monoclinic TlSeH (space group No. 11) by r2SCAN => largest principal effective mass of holes 0.71 m₀, energy separation between the highest and second-highest valence bands at the VBM k-point 0.83 eV, minimum CB to CB+1 separation ΔE_min around the CBM 0.02 eV, minimum splitting between the top two valence bands near the VBM 0.73 eV, magnitude of the exchange splitting of the conduction band edge 0.00 eV, splitting between the spin-up and spin-down valence band maxima 0.00 eV
cubic Li4CuCl3 (space group No. 221) by r²SCAN+rVV10 => largest principal effective mass of holes 0.99 m₀, energy separation between the highest and second-highest valence bands at the VBM k-point 0.60 eV, minimum CB to CB+1 separation ΔE_min around the CBM 0.85 eV, minimum splitting between the top two valence bands near the VBM 0.50 eV
rhombohedral GaSi2P (space group No. 160) by r2SCAN => largest principal effective mass of holes 0.84 m₀, energy separation between the highest and second-highest valence bands at the VBM k-point 0.00 eV, minimum CB to CB+1 separation ΔE_min around the CBM 0.16 eV, minimum splitting between the top two valence bands near the VBM 0.00 eV, magnitude of the exchange splitting of the conduction band edge 0.00 eV, splitting between the spin-up and spin-down valence band maxima 0.00 eV
orthorhombic NaLiAg2O2 (space group No. 72) by r2SCAN => largest principal effective mass of holes 1.719 m₀, minimum same-k energy spacing between the topmost valence band and the next near the valence band maximum 0.24 eV
anti-CdCl2-type Cs2O (space group No. 166) by r²SCAN+rVV10 => largest principal effective mass of holes 3.004 m₀, energy separation between the highest and second-highest valence bands at the VBM k-point 0.26 eV, mean valence-band hole mass parallel to the layers 3.00 m₀
cubic Zn4B6O13 (space group No. 217) by r2SCAN => largest principal effective mass of holes 4.61 m₀, energy separation between the highest and second-highest valence bands at the VBM k-point 0.30 eV, minimum CB to CB+1 separation ΔE_min around the CBM 3.74 eV, minimum splitting between the top two valence bands near the VBM 0.00 eV, magnitude of the exchange splitting of the conduction band edge 0.00 eV, splitting between the spin-up and spin-down valence band maxima 0.00 eV
KZn4P3 (space group R-3m) by r2SCAN => largest principal effective mass of holes 2.953 m₀, energy separation between the highest and second-highest valence bands at the VBM k-point 0.00 eV, max(⟨me*⟩, ⟨mh*⟩) 0.51 m₀
tetragonal GaAl4Sb5O20 (space group No. 109) by r2SCAN => largest principal effective mass of holes 1.99 m₀, energy separation between the highest and second-highest valence bands at the VBM k-point 0.32 eV, minimum CB to CB+1 separation ΔE_min around the CBM 1.02 eV, minimum splitting between the top two valence bands near the VBM 0.00 eV, magnitude of the exchange splitting of the conduction band edge 0.00 eV, splitting between the spin-up and spin-down valence band maxima 0.00 eV
tetragonal Ag2MgGeSe4 (space group No. 121) by r2SCAN => largest principal effective mass of holes 0.961 m₀, energy separation between the highest and second-highest valence bands at the VBM k-point 0.00 eV
monoclinic SrCd2SbP (space group No. 11) by r²SCAN+rVV10 => largest principal effective mass of holes 1.05 m₀, energy separation between the highest and second-highest valence bands at the VBM k-point 0.34 eV, minimum CB to CB+1 separation ΔE_min around the CBM 0.33 eV, minimum splitting between the top two valence bands near the VBM 0.24 eV, max(⟨me*⟩, ⟨mh*⟩) 0.24 m₀, contrast between electron and hole directions 8.8
cubic BaSnO3 (space group No. 221) by r²SCAN+rVV10 => largest principal effective mass of holes 1.92 m₀, energy separation between the highest and second-highest valence bands at the VBM k-point 0.00 eV, minimum CB to CB+1 separation ΔE_min around the CBM 3.77 eV, minimum splitting between the top two valence bands near the VBM 0.00 eV, max(⟨me*⟩, ⟨mh*⟩) 1.92 m₀, ratio of the larger to the smaller of the average electron and hole effective masses 9.34
half-Heusler ScRhTe by r²SCAN+rVV10 => largest principal effective mass of holes 0.31 m₀, energy separation between the highest and second-highest valence bands at the VBM k-point 0.00 eV, minimum CB to CB+1 separation ΔE_min around the CBM 0.50 eV, minimum splitting between the top two valence bands near the VBM 0.00 eV, conduction-band complexity factor 12.1
cubic Cs2PbSnBr6 (space group No. 225) by r²SCAN+rVV10 => largest principal effective mass of holes 0.12 m₀, energy separation between the highest and second-highest valence bands at the VBM k-point 2.49 eV, minimum CB to CB+1 separation ΔE_min around the CBM 0.00 eV, minimum splitting between the top two valence bands near the VBM 2.39 eV
Cu2MoSe4 (space group I-42m) by r²SCAN+rVV10 => largest principal effective mass of holes 1.257 m₀, energy separation between the highest and second-highest valence bands at the VBM k-point 0.07 eV, mean valence-band hole mass parallel to the layers 0.85 m₀
tetragonal KMnSb (space group No. 129) by r²SCAN+rVV10 (remark: or more) => largest principal effective mass of holes 50 m₀
monoclinic Hg2WO4 (space group No. 15) by r2SCAN => largest principal effective mass of holes 1.17 m₀, energy separation between the highest and second-highest valence bands at the VBM k-point 0.88 eV, minimum CB to CB+1 separation ΔE_min around the CBM 0.05 eV, minimum splitting between the top two valence bands near the VBM 0.66 eV
orthorhombic ZnIn2Se3S (space group No. 38) by r2SCAN => largest principal effective mass of holes 5.72 m₀, energy separation between the highest and second-highest valence bands at the VBM k-point 0.54 eV, minimum CB to CB+1 separation ΔE_min around the CBM 0.78 eV, minimum splitting between the top two valence bands near the VBM 0.44 eV
rhombohedral TlOBr (space group No. 166) by r²SCAN+rVV10 => largest principal effective mass of holes 26.408 m₀
cubic Ba2SnTeO6 (space group No. 225) by r²SCAN+rVV10 => largest principal effective mass of holes 0.65 m₀, energy separation between the highest and second-highest valence bands at the VBM k-point 2.32 eV, minimum CB to CB+1 separation ΔE_min around the CBM 3.05 eV, minimum splitting between the top two valence bands near the VBM 2.22 eV, max(⟨me*⟩, ⟨mh*⟩) 0.65 m₀, ratio of the larger to the smaller of the average electron and hole effective masses 2.36
rhombohedral Sc2Cr4InGa (space group No. 166) by r²SCAN+rVV10 => largest principal effective mass of holes 0.80 m₀, energy separation between the highest and second-highest valence bands at the VBM k-point 0.00 eV, minimum CB to CB+1 separation ΔE_min around the CBM 0.24 eV, minimum splitting between the top two valence bands near the VBM 0.00 eV
trigonal Ca2H3Br (space group No. 164) by r²SCAN+rVV10 => largest principal effective mass of holes 1.96 m₀, energy separation between the highest and second-highest valence bands at the VBM k-point 3.00 eV, minimum CB to CB+1 separation ΔE_min around the CBM 0.42 eV, minimum splitting between the top two valence bands near the VBM 3.00 eV, max(⟨me*⟩, ⟨mh*⟩) 0.69 m₀, ratio of the larger to the smaller of the average electron and hole effective masses 2.43
K2PbO3 (space group Cmc21) by r2SCAN (remark: or more) => largest principal effective mass of holes 50 m₀
rhombohedral Ba2ThSnO6 (space group No. 148) by r2SCAN => largest principal effective mass of holes 1.62 m₀, energy separation between the highest and second-highest valence bands at the VBM k-point 0.32 eV, minimum CB to CB+1 separation ΔE_min around the CBM 0.44 eV, minimum splitting between the top two valence bands near the VBM 0.00 eV, magnitude of the exchange splitting of the conduction band edge 0.00 eV, splitting between the spin-up and spin-down valence band maxima 0.00 eV
SnBrCl (space group Pnma) by r²SCAN+rVV10 => largest principal effective mass of holes 2.997 m₀, energy separation between the highest and second-highest valence bands at the VBM k-point 0.00 eV, limited electron DOS mass 1.65 m₀